1. K2CrO4 (C2/m): r²SCAN energy of formation -2.14 eV per atom [experiment: K2CrO4 (Pnma): formation enthalpy = -1403.7 kJ/mol (298 K)]